DFT results

HSE06 run on (110)-oriented Ba2CaSeO6 surface (Fm-3m), 8.7 Å thick film finished: CBM depth below vacuum = 2.7 eV